Calculated properties

r2SCAN meta-GGA run on rhombohedral Sr14Al8Ge3 in R-3, (01-12) surface plane, terminated by 2 Sr over Al, from the bulk band edges finished: VBM depth below vacuum = 2.79 eV
r2SCAN+rVV10 with HSE06 band edges run on tetragonal ordered InAs0.5P0.5 in P-4m2, O_As defect, at the allowed chemical potentials that minimize its formation energy finished: energy of defect formation with the Fermi level at the gap centre = 1.45 eV
HSE06 hybrid DFT run on rhombohedral BiSc(BO3)2 in R-3, Ni_Sc defect finished: (+/0) thermodynamic transition level above the valence band edge = 0.32 eV, (+/0) thermodynamic transition level below the conduction band edge = 4.81 eV, (0/-) thermodynamic transition level above the valence band edge = 0.48 eV, (0/-) thermodynamic transition level below the conduction band edge = 4.65 eV, (-/3-) thermodynamic transition level above the valence band edge = 4.96 eV, (-/3-) thermodynamic transition level below the conduction band edge = 0.16 eV
r2SCAN meta-GGA run on trigonal Mo2C in P-31m, (0001) surface plane, terminated by a half layer of C over 3 Mo finished: surface energy γ = 2.98 J/m^2
HSE06 hybrid DFT run on Ba3V0.5P1.5O8 in R-3m, random alloy finished: calculated electronic band gap Eg with SOC included = 5.40 eV
r2SCAN with HSE06 band edges run on CaWO4 in I41/a, interstitial Ca (remark: further charges may be stable) finished: number of singly occupied orbitals in the +2 charge state = 0.00, number of singly occupied orbitals in the +1 charge state = 1, number of singly occupied orbitals in the 0 charge state = 2
r2SCAN meta-GGA run on Y2VO4(PO4) in I-4m2, (310) surface, ending in O over O, YVO (out of YVO2) and O, from the bulk band edges finished: E_vac − E_CBM = 4.55 eV
DD-RSH-CAM run on monoclinic PtTeSe4 in C2/m, As_Se defect, 4i site at (0.38, 0, 0.09) finished: (0/-) thermodynamic transition level above the valence band edge = 0.00 eV, (0/-) thermodynamic transition level below the conduction band edge = 0.32 eV
r2SCAN meta-GGA run on tetragonal Co5Ni4 in I4/mmm, (301) surface plane, terminated by Co5Ni4 over Co5Ni4 finished: perpendicular relaxation of the outermost nickel atoms away from the slab's central plane = 0.00 Å, perpendicular relaxation of the outermost cobalt atoms away from the slab's central plane = -0.06 Å
r2SCAN meta-GGA run on triclinic CaV2O6·4H2O in P-1, (010) surface plane, terminated by H over O (out of OH), H (out of OH), H and O finished: E − E_VBM of occupied surface states = 0.15 eV, half the trace of the surface stress tensor (tensile positive) = 0.7 N/m
r2SCAN meta-GGA run on hexagonal RbGe3TaO9 in P-6c2, neutral V_O defect, Wyckoff site 6k, x = 0.4, y = 0.26, z = 0.25, oxygen-rich growth finished: ΔEf without atomic relaxation = 4.38 eV, change in net magnetic moment = 0.0 Bohr magnetons
r2SCAN meta-GGA run on rhombohedral Co2Ir3 in R-3m, (01-12) surface plane, terminated by Ir over Co, Ir and Co finished: workfunction = 5.11 eV
r2SCAN with HSE06 band edges run on tetragonal Sr2GaTaO6 in I4/m, V_Ga defect finished: (+/3-) thermodynamic transition level above the valence band edge = 1.23 eV, (+/3-) thermodynamic transition level below the conduction band edge = 4.43 eV
DD-RSH-CAM run on cubic Dy2O3 in Ia-3, Ru_i defect (remark: further charges may be stable) finished: FWHM at 300 K of the luminescence from electron capture by a centre of charge +3 = 0.64 eV
r2SCAN+rVV10 with HSE06 band edges run on rhombohedral ordered Hg0.25Cd0.75Cl2 in R-3m, V_Cd defect finished: zero-phonon line for electron capture in charge state -1 = 1.88 eV, reorganization energy for electron capture by the q = -1 defect = 1.68 eV, average phonon energy for electron capture in charge state -1 = 23 meV, lower bound on the Huang–Rhys factor S for electron capture in charge state -1 = 71.6, configuration-coordinate crossing-point barrier for electron capture by the -1 charge state = 0.01 eV
HSE06 hybrid DFT run on hexagonal Sr2(NO3)(OH)3 in P-62m, Li_Sr defect (remark: further charges may be stable) finished: (0/-) thermodynamic transition level above the valence band edge = 0.95 eV, (0/-) thermodynamic transition level below the conduction band edge = 3.79 eV